the zirconium titanium sulfide Zr₂TiS₆ (space group C2/m, no. 12) was studied in rVV10, where its energy of formation equals -1.60 eV/atom.
HfTi₂Cu₃ intermetallic (space group P-3m1, no. 164) was studied in HSE06 (remark: doubtful: it includes the strain energy of another functional's geometry), where its energy of formation equals -0.07 eV/atom.
AgBeNaSe₄Si (space group I-4, no. 82) was studied in r²SCAN, where its lattice constant a equals 6.150 Å, its lattice constant c equals 9.705 Å, its density equals 4.377 g/cm³, its mean distance to the nearest neighbour equals 2.371 Å, its shortest distance from Ag to its first shell of neighbours equals 2.741 Å and its longest distance from Ag to its first shell of neighbours equals 2.741 Å.
Within HSE06+D3(BJ), α-Br₃Ti is found to have a net moment of 0.25 μB/atom.
Within PBEsol, SrMg₂Rh intermetallic (space group R3m, no. 160) is found to have an elastic Debye temperature of 234.4 K.
Within PBEsol, the vanadium tungsten antimonide VWSb₄ (space group Cm, no. 8) is found to have a lowest optical phonon at the zone centre (negative if imaginary) of 91.50 cm⁻¹.
Within MACE-MPA-0 (machine-learned potential), N₂STa₃ (space group P6₃/mmc, no. 194) is found to have an energy of formation of -1.01 eV/atom.
CoNi₇ intermetallic (space group Fm-3m, no. 225) was studied in TM, where its net moment equals 0.77 μB/atom.